Calculated properties

## Nb3TaN4 (P-6m2), on the lattice of Nb3VN4
AM05 results
DOS within ~0.2 eV of EF: 0.183 states/eV per atom

## Pt3Cu (Pm-3m, no. 221), lattice parameters set to Au3Cu values
DFT-PBE results
remark: doubtful
DOS within ~0.2 eV of EF: 1.081 states/eV per atom

## CsCl-type PdCa (Pm-3m)
DFT-PBEsol results
DOS within ~0.2 eV of EF: 0.386 states/eV per atom
mean carrier speed at the Fermi energy: 6.427 10⁵ m/s
arithmetic mean of the Voigt and Reuss shear moduli: 20.95 GPa
VRH Young's modulus: 56.58 GPa
elastic stiffness constant C11: 79.10 GPa
elastic stiffness constant C12: 54.82 GPa

## lanthanum monotelluride (Fm-3m, no. 225), lattice parameters set to InTe values
AM05 results
DOS within ~0.2 eV of EF: 0.589 states/eV per atom
mean carrier speed at the Fermi energy: 7.574 10⁵ m/s

## ZrWC2 (P-6m2)
DFT-PBEsol results
DOS within ~0.2 eV of EF: 0.180 states/eV per atom
mean carrier speed at the Fermi energy: 5.017 10⁵ m/s
arithmetic mean of the Voigt and Reuss shear moduli: 157.8 GPa
VRH Young's modulus: 404.3 GPa
elastic stiffness constant C11: 550.4 GPa
elastic stiffness constant C12: 194.4 GPa

## TaWN (P3m1, no. 156), lattice parameters set to TaWC values
DFT-r2SCAN results
DOS within ~0.2 eV of EF: 0.590 states/eV per atom
mean carrier speed at the Fermi energy: 6.163 10⁵ m/s
directionally averaged bare plasma frequency: 7.158 eV
bare in-plane plasma frequency ωp,ab: 6.766 eV
Drude ħω_p (c-axis component): 7.884 eV
ρ0λ averaged over transport directions: 6.532 10⁻¹⁶ Ω m²

## Li2CuSn (F-43m, no. 216)
WC results
DOS within ~0.2 eV of EF: 0.255 states/eV per atom
mean carrier speed at the Fermi energy: 10.02 10⁵ m/s

## TaVN2 (P-6m2)
DFT-PBEsol results
DOS within ~0.2 eV of EF: 0.310 states/eV per atom
mean carrier speed at the Fermi energy: 3.059 10⁵ m/s
arithmetic mean of the Voigt and Reuss shear moduli: 209.3 GPa
VRH Young's modulus: 522.9 GPa
elastic stiffness constant C11: 628.6 GPa
elastic stiffness constant C12: 201.8 GPa

## tetragonal YC2 (I4/mmm)
DFT-PBEsol results
DOS within ~0.2 eV of EF: 0.254 states/eV per atom
mean carrier speed at the Fermi energy: 9.397 10⁵ m/s
directionally averaged bare plasma frequency: 7.038 eV
bare in-plane plasma frequency ωp,ab: 6.566 eV
Drude ħω_p (c-axis component): 7.898 eV
ρ0λ averaged over transport directions: 10.29 10⁻¹⁶ Ω m²

## hcp lanthanum, -1.5% (10-10) biaxial strain
PBEsol+SOC results
DOS within ~0.2 eV of EF: 1.850 states/eV per atom

## B1 hafnium carbide, 16 GPa
DFT-PBEsol results
DOS within ~0.2 eV of EF: 0.142 states/eV per atom
directionally averaged bare plasma frequency: 3.561 eV
ρ0λ averaged over transport directions: 27.52 10⁻¹⁶ Ω m²

## RhRu (P3m1), on the lattice of RhCu
DFT-PBEsol results
DOS within ~0.2 eV of EF: 0.939 states/eV per atom
mean carrier speed at the Fermi energy: 5.147 10⁵ m/s
directionally averaged bare plasma frequency: 8.180 eV
bare in-plane plasma frequency ωp,ab: 8.835 eV
Drude ħω_p (c-axis component): 6.681 eV
ρ0λ averaged over transport directions: 4.791 10⁻¹⁶ Ω m²